Calculated properties

Within DFT-PBE, a neutral missing C atom in Si2CGe in P3m1 (36-atom supercell) is found to have a N(E) within ~0.4 eV of E_F of 0.189 states/eV per atom.

Within revPBE, a neutral missing Sn atom in SnSi3Ge4 in R3m (32-atom supercell) (remark: doubtful) is found to have a N(E) within ~0.4 eV of E_F of 0.201 states/eV per atom.

HfNb2CN2 in P-3m1 was studied in DFT-PBEsol, where its unit-cell parameter a equals 3.150 angstrom and its c-axis length equals 7.674 angstrom.

A two-dimensional structure of MnS2 in P-1 (thickness of 2 layers) was studied in r2SCAN+D3(BJ), where its cleaving energy equals 0.41 J m⁻².

Li8Se3S in Pm-3m was studied in DFT-PBE, where its low-frequency dielectric constant equals 8.2.

Bi substituting for Ge in Ta2W3Ge2Si8 in Fmm2 (dopant: Bi, 25%) was studied in WC, where its N(E) within ~0.4 eV of E_F equals 0.258 states/eV per atom.

Within r2SCAN+D3(BJ), a two-dimensional structure of Sb4Se3Te3 in Pm (1L) (remark: doubtful: it includes the strain energy of another functional's geometry) is found to have a ΔH_f of -0.11 eV atom⁻¹.

Within DFT-PBEsol, GaAlP2 in Pmc21 is found to have a ρ of 3.245 g/cm³, an average nearest-neighbor distance of 2.358 angstrom, a unit-cell parameter a of 3.849 angstrom, a lattice parameter b of 6.661 angstrom, a c-axis length of 6.334 angstrom and a mean Al–neighbor distance (4 nearest neighbors) of 2.365 angstrom.

Within DFT-PBEsol, a (110)-oriented L10-ordered MnGa surface (11.3 Å thin film) is found to have an average nearest-neighbor distance of 2.586 angstrom, a film thickness measured between the outermost atomic centers of 9.826 angstrom and a closest atom–atom distance of 2.554 angstrom.

Within DFT-r2SCAN, a neutral missing Ge atom in SnGeO4 in Pnc2 (24-atom supercell) is found to have a mean outward displacement of first-shell atoms from the defect site of 0.088 angstrom and a largest displacement of a host atom of 0.273 angstrom.

a (100)-oriented AgAuS surface in Cmcm (8.9 Å thin film) was studied in DFT-PBEsol, where its average nearest-neighbor distance equals 2.413 angstrom, its film thickness measured between the outermost atomic centers equals 6.657 angstrom and its closest atom–atom distance equals 2.290 angstrom.

TaMoS2Te2 in P-6m2 was studied in rev-vdW-DF2, where its N(E) within ~0.4 eV of E_F equals 0.556 states/eV per atom.